La-Ga-Al compound La3Ga3Al8 [#71], Pb_{Ga} (12-fold site), 1/9 substitution; HSE06; density of electronic states g(E) within roughly 0.4 eV on either side of the Fermi level: 0.295 states/eV per atom
Zr2Al3 [Fdd2], (100) surface, 7.2 Å film; PBEsol; WF: 3.92 eV
Al2O3 (aluminum oxide) [#15], (0 0 1) slab, film 11.6 angstroms in thickness; sX-LDA; calculated energy gap: 5.28 eV; vs measured: bulk Al2O3 (α, R-3c): band gap 8.8 eV (300 K)
Ru-Ir-Co compound RuIr2Co [#119], neutral V_{Ir} (site 1 of 2), 32-atom host supercell; v2-sregTM; density of electronic states g(E) within roughly 0.4 eV on either side of the Fermi level: 1.247 states/eV per atom; electron spin polarization in an energy window around EF: 0.51 %; total spin moment ms of the cell: 14.06 Bohr magnetons; largest local magnetic moment (spin contribution): 1.545 Bohr magnetons
Zr-Ni-Ga compound Zr4NiGa [#124]; r2SCAN; formation energy per atom: -0.40 eV atom⁻¹
AlB2-type MgB2; r2SCAN+D3(BJ)-ATM; density of electronic states g(E) within roughly 0.4 eV on either side of the Fermi level: 0.213 states/eV per atom
V7Ge [I4/mmm]; PBEsol (remark: without LO-TO splitting); highest-frequency Γ mode without LO–TO splitting: 305 cm-1
beta-GaSe [#194], Ni_{Se}, 1/16 substitution; r2SCAN+rVV10; energy of substitution: 3.29 eV